First-principles data

amorphous InGaZnO4 of low density (4.75 g/cm³), Ga atom (bonded to 4 O; 3.95 Å from the defect) at an O vacancy (charge +2; the missing O was bonded to 2 In, 1 Ga and 1 Zn; nearest metals Ga at 2.1 Å, In at 2.2 Å, In at 2.7 Å, Zn at 2.9 Å and Ga at 3.1 Å)
functional: r2SCAN
remark: not checked against measurements; a learned potential made the glass; includes a lasting rearrangement of the glass; without the cell's charged background, about 0.2 eV higher per unit of positive charge; with the core hole its sign may differ
initial-state contribution to the Ga 1s binding energy shift from the average over Ga atoms in the defect-free film: 0.36 eV
Ga 1s binding energy shift in the initial-state approximation, relative to the same atom without the defect: 0.12 eV

amorphous 1:3:2 indium-gallium-zinc oxide, Ga atom (neighbours O at 1.86, 1.87, 1.91, 1.92 and 2.10 Å; nearest metal Ga at 2.80 Å; 2.49 Å from the defect) at interstitial H (charge +1; as a hydroxyl; nearest metals Ga at 2.5 Å, In at 2.6 Å, Zn at 2.7 Å, Ga at 2.9 Å and Ga at 3.3 Å)
functional: r2SCAN
remark: not checked against measurements; a learned potential made the glass; without the cell's charged background, about 0.2 eV higher per unit of positive charge; with the core hole its sign may differ
initial-state contribution to the Ga 1s binding energy shift from the average over Ga atoms in the defect-free film: -0.06 eV
Ga 1s binding energy shift in the initial-state approximation, relative to the same atom without the defect: 0.46 eV